First-principles data

We ran r²SCAN on Nb2Hg2O6Se in I-42d and found that its density is 7.80 g/cm3, its energy above the convex hull of competing phases is 58 meV per atom and its cohesive energy (E_coh) is 4.97 eV/atom.
When Sn2AgSbTe4 in Cmmm is calculated with r²SCAN+rVV10, for the best-conducting or the mean polarisation, the photon energy for an interband contribution of 1 to the imaginary permittivity (light polarized along the best-conducting direction or polarization-averaged) is 0.54 eV.